When a free-standing (001) slab of polar orthorhombic (Pca21) ZrO2 with 6 cation layers (polar axis c, 1×2 cell, with 2 × (OH⁻ added on the positive face and H⁺ added on the negative face), doped with 1 Zn for Zr and 1 O vacancy per 53 Å² cell, dopants in the outermost cation layer at the polarization's positive face) is calculated with LDA on r2SCAN+rVV10 geometries (remark: not checked against measurements; the doped film is only metastable), the Zn solution energy with wurtzite ZnO as source and monoclinic ZrO2 as sink is 0.575 eV per Zn.